[r2SCAN+rVV10] adsorbate-free InN(11-20), reaction C3H8(g) → CH(CH3)2* + H* (dissociative adsorption; CH(CH3)2 goes to the In atom and H to the N atom) at two bonded surface atoms (bare In and bare N), 1.40 nm² cell (remark: the saddle covers only part of the step): R(C-In) in the transition-state geometry, new bond = 3.67 angstrom, R(H-N) in the transition-state geometry, new bond = 1.33 angstrom, transition-state interatomic distance of the C–H bond broken in the reaction = 1.47 angstrom, minimum possible magnitude of the imaginary frequency at the saddle point = 1453 1/cm